DFT results

Co8 N1 (#225), double counting: fixed, bands: pbesol, kelvin: 600
functional: PBEsol+DMFT at 600 K with a fixed double counting, paramagnetic
E_g (DMFT, paramagnetic): 0.0 eV
DMFT quasiparticle mass enhancement m*/m_b: 2.20
γ per formula unit (DMFT): 138.6 mJ/(mol K²)
maximum persistent local magnetic moment along one axis in the paramagnetic state (DMFT): 1.20 μB
highest DMFT-calculated instantaneous local moment along the quantization axis: 1.75 μB

As1 Fe1 Ni1 (#6)
functional: r²SCAN+DMFT at 600 K with a fixed double counting, paramagnetic
E_g (DMFT, paramagnetic): 0.0 eV
highest DMFT-calculated instantaneous local moment along the quantization axis: 2.33 μB
maximum persistent local magnetic moment along one axis in the paramagnetic state (DMFT): 1.76 μB

Co3 Ni1 (#194)
functional: r²SCAN+DMFT at 600 K with a fixed double counting, paramagnetic
E_g (DMFT, paramagnetic): 0.0 eV
highest DMFT-calculated instantaneous local moment along the quantization axis: 1.58 μB
maximum persistent local magnetic moment along one axis in the paramagnetic state (DMFT): 0.76 μB

Al1 Fe2 Mn1 (#139)
functional: r²SCAN+DMFT at 600 K with a fixed double counting, paramagnetic
E_g (DMFT, paramagnetic): 0.0 eV
highest DMFT-calculated instantaneous local moment along the quantization axis: 2.84 μB
long-time local moment from DMFT: 2.32 μB

HfCoGa (P-62m)
functional: PBEsol+DMFT at 600 K with a fixed double counting, paramagnetic
E_g (DMFT, paramagnetic): 0.0 eV
DMFT quasiparticle mass enhancement m*/m_b: 1.28
γ per formula unit (DMFT): 6.7 mJ/(mol K²)
highest DMFT-calculated instantaneous local moment along the quantization axis: 1.44 μB
maximum persistent local magnetic moment along one axis in the paramagnetic state (DMFT): 0.29 μB

Al1 Fe1 Ge1 (#70)
functional: r²SCAN+DMFT at 600 K with a fixed double counting, paramagnetic
E_g (DMFT, paramagnetic): 0.0 eV
highest DMFT-calculated instantaneous local moment along the quantization axis: 1.78 μB
maximum persistent local magnetic moment along one axis in the paramagnetic state (DMFT): 0.73 μB

Ca1 Ge1 Mn1 (#129)
functional: PBEsol+DMFT at 600 K with a fixed double counting, paramagnetic
E_g (DMFT, paramagnetic): 0.0 eV
highest DMFT-calculated instantaneous local moment along the quantization axis: 3.67 μB
maximum persistent local magnetic moment along one axis in the paramagnetic state (DMFT): 3.52 μB

Mn3 Ti3 V2 (#160), double counting: fixed, bands: r2scan, kelvin: 600
functional: r²SCAN+DMFT at 600 K with a fixed double counting, paramagnetic
E_g (DMFT, paramagnetic): 0.0 eV
maximum persistent local magnetic moment along one axis in the paramagnetic state (DMFT): 1.31 μB
highest DMFT-calculated instantaneous local moment along the quantization axis: 2.22 μB

MnFe5 (P4/mmm), double counting: fixed, bands: pbesol, kelvin: 600
functional: PBEsol+DMFT at 600 K with a fixed double counting, paramagnetic
E_g (DMFT, paramagnetic): 0.0 eV
long-time local moment from DMFT: 2.92 μB
highest DMFT-calculated instantaneous local moment along the quantization axis: 3.28 μB

Ti2VO4 (Fdd2), double counting: following, kelvin: 600
functional: r²SCAN+DMFT at 600 K, paramagnetic
E_g (DMFT, paramagnetic): 0.0 eV
maximum persistent local magnetic moment along one axis in the paramagnetic state (DMFT): 2.19 μB
highest DMFT-calculated instantaneous local moment along the quantization axis: 2.49 μB

Al1 Fe1 Ga1 (#107), double counting: fixed, bands: r2scan, kelvin: 600
functional: r²SCAN+DMFT at 600 K with a fixed double counting, paramagnetic
E_g (DMFT, paramagnetic): 0.0 eV
maximum persistent local magnetic moment along one axis in the paramagnetic state (DMFT): 0.10 μB
highest DMFT-calculated instantaneous local moment along the quantization axis: 1.66 μB

NbCrB (Pnma)
functional: PBEsol+DMFT at 600 K with a fixed double counting, paramagnetic
E_g (DMFT, paramagnetic): 0.0 eV
DMFT quasiparticle mass enhancement m*/m_b: 1.20
γ per formula unit (DMFT): 3.9 mJ/(mol K²)
highest DMFT-calculated instantaneous local moment along the quantization axis: 1.88 μB
maximum persistent local magnetic moment along one axis in the paramagnetic state (DMFT): 0.10 μB